Calculated properties

Ga4TeSeS2, sheet by PBEsol => computed bandgap 1.92 eV
LaGeSn [I-4m2] by PBE => lattice parameter a 4.335 angstrom, c lattice constant 17.76 angstrom, density 6.573 g/cm3, mean distance to the closest neighbouring atom 2.885 angstrom, minimum nearest-neighbour distance 2.561 angstrom
gamma-SnF2 [P41212], In substituting for Sn, 25% In by PBE0@PBE => computed E_gap (HOMO-LUMO) 2.003 eV, total magnetic moment per cell 1 μB, maximum atom-resolved spin moment 0.291 μB
In₃O₆Sc [Cm] by LDA (remark: doubtful) => hole conductivity effective mass (directional harmonic mean) 1.984 m₀
MoSeTe [P-3m1], sheet, 4 layers by r2SCAN => electron affinity (EA) 4.52 eV
AlAsInSb [Pmm2] by r²SCAN+D3(BJ) (remark: doubtful: it includes the strain energy of another functional's geometry) => energy relative to the composition-weighted average of In₂AsSb and Al₂AsSb in their P4̄m2 forms 9.991 meV atom⁻¹
Sc2InAlN4 [R-3m], (11-20) surface, 6.3 Å film by PBEsol => computed smallest direct gap 0.708 eV
Co₂FeNi₃(1 1 0) surface [P4mm], 6.9 Å film by r2SCAN => computed bandgap 0.00 eV
antimony trisulfide [R3̄m] by optB88-vdW (remark: doubtful: it includes the strain energy of another functional's geometry) => enthalpy of formation -0.36 eV atom⁻¹; vs observed: Sb2S3 (Pnma): formation enthalpy -157.7 kJ/mol (298 K)
Si₃Sn [P1] by LDA => density of electronic states g(E) within roughly 0.4 eV on either side of the Fermi level 0.131 states/eV per atom
BiCs [P2₁/c] by PBE => lattice parameter a 15.80 angstrom, b 7.865 angstrom, c lattice constant 14.77 angstrom
CuS₂Sn [P4mm], 2D sheet, 2 layers by LDA (remark: doubtful: the k-mesh, or the interpolation on it, may be too coarse) => density of electronic states g(E) within roughly 0.2 eV on either side of the Fermi level 0.394 states/eV per atom
Hf₂O₈SiSn [I4̄m2] by HSE06@PBE => computed bandgap 5.32 eV
4H-Cu [P63/mmc], (10-10) surface, 6.7 Å film by PBE => E_surf 1.36 J/m²; vs observed: Cu (Fm-3m): mean surface energy 1.65 J/m² (solid-vapour)
Mo₂SeTe₃ [P3m1] by r²SCAN+D3(BJ) => lattice parameter a 3.476 angstrom, c lattice constant 13.82 angstrom
omega-phase zirconium, Ti on a lattice site (Ti_Zr) (11-fold site), 11.1% Ti by SCAN => density of electronic states g(E) within roughly 0.4 eV on either side of the Fermi level 0.984 states/eV per atom
Se₄SnTi [Imma] by PET-OMat-S (machine-learned potential) (remark: without LO-TO splitting) => highest optical phonon frequency at Γ 265 cm^-1
CoWP [Pnma] by r2SCAN => density of electronic states g(E) within roughly 0.4 eV on either side of the Fermi level 0.575 states/eV per atom
CoO₂Pt delafossite(112̄0) surface, 5.6 Å film by PBEsol => mean distance to the closest neighbouring atom 1.875 angstrom, vertical distance between the film's topmost and bottommost nuclei 4.188 angstrom, minimum nearest-neighbour distance 1.835 angstrom
iron telluride [Cmme], In on the Fe site (In_Fe), under -2.4% of biaxial strain in the (001) plane, 1 in 16 by r2SCAN => density of electronic states g(E) within roughly 0.4 eV on either side of the Fermi level 0.585 states/eV per atom, spin polarization around the Fermi energy -5.89 %, total magnetic moment per cell 2.131 μB, maximum atom-resolved spin moment 2.750 μB
Mg2Cd2HgTe5 [C2] by PET-OMat-S+D3(BJ) (machine-learned potential) => bulk modulus B 38 GPa
GeN₄Si₂(0 1 0) surface [P2₁/m], 5.9 Å film by PBE => computed bandgap 1.69 eV
Co₂Pd(112̄0) surface [P3̄m1], 6.4 Å film by PBE => magnetization M 1.30 μ_B/atom
Zr2CS MAX phase [P63/mmc], neutral S vacancy, 32-atom cell, from the pure elements by PET-OMAD-S (machine-learned potential) => energy of formation 4.07 eV
hafnium titanate(0 1 0) surface [P2₁2₁2], 7.6 Å film by vdW-DF-cx => computed smallest direct gap 2.615 eV
Al₂As₅Ga₃(1 0 0) surface [Imm2], 4.1 Å film by PBE => ionisation energy 5.40 eV
calcium nitride hydride [P3̄m1] by LDA (remark: doubtful: it includes the strain energy of another functional's geometry) => enthalpy of formation -0.96 eV atom⁻¹
yttrium disilicide(112̄0) surface [P6/mmm], 10.2 Å film by PET-MAD-S 1.6 (machine-learned potential) => E_surf 0.70 J/m²
CGeTi₂ MAX phase [P6₃/mmc], Al on the Ge site (Al_Ge), 12.5% Al by PBEsol => density of electronic states g(E) within roughly 0.4 eV on either side of the Fermi level 0.391 states/eV per atom
CaAg [Cmcm], neutral Ag-on-Ca antisite, 24-atom cell by PBE => density of electronic states g(E) within roughly 0.4 eV on either side of the Fermi level 0.502 states/eV per atom
CaO₆SrTi₂(1 0 0) surface [I4̄2m], 8.1 Å film by r2SCAN => computed bandgap 2.85 eV
HfNiPb [F-43m] by PBEsol => lattice parameter a 6.119 angstrom, density 12.88 g/cm3, mean distance to the closest neighbouring atom 2.649 angstrom, Pb–neighbour distance averaged over the 4 closest atoms 2.649 angstrom